First-principles data

## ZnCdTe2 [P-4m2], +3% uniaxial strain along [110]
DFT (r2SCAN) results
electron effective mass: 0.10 m₀